r2SCAN predicts that the (11-20) surface of TaW2MoP4 [P-6m2] (6.5 Å film) has a work function Φ of 4.51 eV.
r²SCAN+SOC predicts that the (001) facet of Au₄Cu₄Ge [I4/mmm] (7.5 Å film) has a work function Φ of 4.87 eV.